Calculated properties

[DFT-HSE06] B8Mn7V (Cc), far pair: density of states within about 0.4 eV of the Fermi level = 0.279 states/eV per atom, spin polarisation near the Fermi level = -5.22 %, net spin moment of the cell = 37.07 μB, largest spin moment on one atom = 3.007 μB
[OFR2] Al3RuSc3Sn2 (P-62m): density of states within about 0.4 eV of the Fermi level = 0.314 states/eV per atom
[vdW-DF] Nb6PtAl (Pm-3): density of states within about 0.4 eV of the Fermi level = 1.179 states/eV per atom
[TM] Au5PdWZn (Fmm2): density of states within about 0.4 eV of the Fermi level = 0.607 states/eV per atom
[OFR2] V12AlSn3 (Fm-3): density of states within about 0.4 eV of the Fermi level = 1.259 states/eV per atom
[DFT-r2SCAN] Ag6Au8Pt (R-3): density of states within about 0.4 eV of the Fermi level = 0.255 states/eV per atom
[GAM] Hf3Ni4Si2 (P31m): density of states within about 0.4 eV of the Fermi level = 0.711 states/eV per atom
[DFT-PBEsol] RuV2 (I4/mmm), palladium substitutional on ruthenium, 1 in 9: density of states within about 0.4 eV of the Fermi level = 0.921 states/eV per atom
[DFT-HSE06] Rb2NaHgF6 (Fm-3m) (remark: doubtful: the average over energy may be far from the value at the Fermi level itself, and can even change the other way): density of states within about 0.4 eV of the Fermi level = 0.486 states/eV per atom
[DFT-HSE06] infinite-layer CuO2Sr: density of states within about 0.4 eV of the Fermi level = 0.144 states/eV per atom
[HSE03] BaSr8MgLa2 (Imm2): density of states within about 0.4 eV of the Fermi level = 1.409 states/eV per atom
[DFT-PBEsol] IrRh3 (Pm-3m), gold substitutional on rhodium, 1 in 24: density of states within about 0.4 eV of the Fermi level = 1.251 states/eV per atom
[vdW-DF2] Pd2Au5Ag (Pbam), Cu substituting for Au (site 1 of 3), 1 in 20: density of states within about 0.4 eV of the Fermi level = 0.380 states/eV per atom
[HSEsol] Cr3Ge (Pm-3n), gallium substitutional on germanium, 25% Ga: density of states within about 0.4 eV of the Fermi level = 0.516 states/eV per atom
[DFT-PBEsol] CFeLa2Zn (P4/mmm), gallium substitutional on zinc, 1 in 6 (remark: doubtful: the cells may be in different spin or electronic states, so their differences needn't come from the stated change): density of states within about 0.4 eV of the Fermi level = 0.708 states/eV per atom, net spin moment of the cell = 0.172 μB, largest spin moment on one atom = 0.922 μB
[DFT-HSE06] barium cuprate (P3121), neutral barium vacancy, 36-atom cell: density of states within about 0.4 eV of the Fermi level = 0.254 states/eV per atom
[AM05] Ca2Nb3O8 (C2/m), neutral Nb vacancy (site 2 of 2), 26-atom cell (remark: doubtful: a missing or small moment may come from starting with too little spin, or none): density of states within about 0.4 eV of the Fermi level = 0.114 states/eV per atom
[DFT (LDA)] Fe2Ir2Pt3Rh2 (Cm) (remark: not the ground state): density of states within about 0.4 eV of the Fermi level = 1.250 states/eV per atom, spin polarisation near the Fermi level = 3.35 %, largest spin moment on one atom = 2.532 μB
[MS0] Bi3La4Te (I4/mmm), germanium substitutional on bismuth (site 1 of 2), 1 in 12: density of states within about 0.4 eV of the Fermi level = 0.290 states/eV per atom
[v2-sregTM] palladium silicide (P31m), lithium substitutional on palladium (4-fold site), 1 in 18: density of states within about 0.4 eV of the Fermi level = 0.194 states/eV per atom
[DFT (LDA)] Cd3S4Sn (P4/mmm), phosphorus substitutional on sulfur (next to 5 Cd and 1 Sn), 1 in 16 (remark: doubtful): density of states within about 0.4 eV of the Fermi level = 0.171 states/eV per atom
[r2SCAN+rVV10] 6R-tantalum disulfide, iodine substitutional on sulfur (site 1 of 4), 25% I: density of states within about 0.4 eV of the Fermi level = 0.527 states/eV per atom
[HSE06+D3(BJ)] Hf3S7TeZr (P3m1) (remark: doubtful): density of states within about 0.4 eV of the Fermi level = 0.128 states/eV per atom
[DFT-HSE06] Al2NiY (Cmcm): density of states within about 0.4 eV of the Fermi level = 0.352 states/eV per atom